Calculated properties

Mn₂Ir₂Co₂GaSi (No. 115), +1.5% equibiaxial strain in (001), other strain components zero by HISS -> calculated electronic band gap 0.0 eV